Simulation summary

When the electron-induced dipolar dissociation of gaseous OsO2Cl into Cl⁻ and OsO2⁺ is calculated with ωB97M-V//ωB97X-D3(BJ) (remark: not checked against measurements; spin-contaminated), the thermochemical threshold energy at 0 K is 10.50 eV. When dissociative electron capture by gaseous CCl2BrI to give CCl2Br⁻ and atomic iodine is calculated with ωB97M-V//ωB97X-D3(BJ) (remark: not checked against measurements), the thermochemical threshold energy at 0 K is -0.53 eV. We ran r²SCAN-D4//ωB97X-D3(BJ) on the gas-phase dissociative ionization e⁻ + Rh(allyl)(CO)2 → Rh(allyl)(CO)⁺ + CO + 2 e⁻ (remark: not checked against measurements) and found that its thermochemical threshold energy at 0 K is 9.70 eV. When the process CoHCl(g) + e⁻ → CoH(g) + Cl⁺(g) + 2e⁻ is calculated with r²SCAN-D4//ωB97X-D3(BJ) (remark: not checked against measurements), the thermochemical threshold energy at 0 K is 16.99 eV. We ran r²SCAN-D4//ωB97X-D3(BJ) on the process IrO2H(g) + e⁻ → Ir(O)H(g) + O⁺(g) + 2e⁻ (remark: not checked against measurements) and found that its thermochemical threshold energy at 0 K is 19.81 eV. When the process GeH(OH)2(g) + e⁻ → Ge(OH)2(g) + H⁺(g) + 2e⁻ is calculated with CCSD(T)//ωB97X-D3(BJ) (remark: not checked against measurements), the thermochemical threshold energy at 0 K is 14.66 eV. We ran B2GP-PLYP-D3(BJ)//ωB97X-D3(BJ) on the gas-phase ion-pair formation e⁻ + RhMe2 → RhMe⁺ + CH3⁻ + e⁻ (remark: not checked against measurements; spin-contaminated) and found that its thermochemical threshold energy at 0 K is 10.44 eV. We ran r²SCAN-D4//ωB97X-D3(BJ) on the gas-phase ion-pair formation e⁻ + ZrCl3(acac) → ZrCl3⁺ + acac⁻ + e⁻ (acac: acetylacetonato) (remark: not checked against measurements) and found that its thermochemical threshold energy at 0 K is 10.17 eV.